First-principles data

Task: estimate the r2SCAN result for Ti4GaSn [P-6m2].
Answer: lattice parameter a 4.622 Å, c-axis lattice parameter 5.552 Å, density 6.141 g/cm3 and mean NN distance 2.690 Å